According to rVV10, MoZr2S6 [C2/m] has a density of states within about 0.2 eV of the Fermi level of 0.448 states/eV per atom, a spin polarisation near the Fermi level of 56.69 % and a largest spin moment on one atom of 1.032 μB.

According to r²SCAN, ScMgNO [P4/mmm] has a lattice constant a of 3.115 Å, a lattice constant c of 4.370 Å, a density of 3.886 g/cm³, a mean distance to the nearest neighbour of 2.185 Å, a shortest distance from Mg to its first shell of neighbours of 2.185 Å and a longest distance from Mg to its first shell of neighbours of 2.203 Å.

According to GGA-PBEsol, AgLaN [P4/nmm] has a lowest optical phonon at the zone centre (negative if imaginary) of 78.30 cm⁻¹.

According to GGA-PBEsol, FrRb2H3 [P-3m1] has a volume of 28.0 Å³ per atom.